Computed values

Crystal	Symmetry	System	Theory	net spin within the atom's Voronoi cell [electrons]
m-hafnium oxide	-	F_O-Ti_Hf complex, charge -1, spin 1, on the O site with 3 Hf at a mean 2.08 Å, about C1 symmetry, nucleus: Hf with 7 O at 2.06 to 2.25 Å, 4.0 Å from the atom with the most spin	PBEsol on HSE06 geometries	0.009
silicon	-	Ga_Si-Mn_i complex, charge +1, spin 5/2, about C3v symmetry, nucleus: Si with 4 Si at 2.34 to 2.42 Å and 1 Mn at 2.52 Å, 2.52 Å from the atom with the most spin, mean of 3 alike	DD-PBE0 on HSE06 geometries	0.065
baddeleyite (zirconia)	-	Cl_O-Y_Zr complex, charge -1, spin 1/2, on the O site with 3 Zr at a mean 2.09 Å, about C1 symmetry, nucleus: Cl with 2 Zr at 2.44 to 2.46 Å, 3 O at 2.62 to 2.75 Å and 1 Y at 2.67 Å, part of the defect, 2.46 Å from the atom with the most spin	PBEsol on HSE06 geometries	0.013
4H-SiC	P63mc	Au on Si's site, 4H polytype, charge -2, spin 1/2, on the hexagonal site of Si, about Cs symmetry, nucleus: Si with 4 C at 1.84 to 1.90 Å, 3.07 Å from the atom with the most spin, mean of 2 alike	r2SCAN on HSE06 geometries	0.018
ordered Hf0.5Zr0.5O2	Pc	Al_Hf-W_Hf complex, polar orthorhombic phase, Hf and Zr in alternate (001) planes, charge -1, spin 1, about C1 symmetry, nucleus: Hf with 7 O at 2.05 to 2.26 Å, 3.54 Å from the atom with the most spin	DD-PBE0 on HSE06 geometries	0.003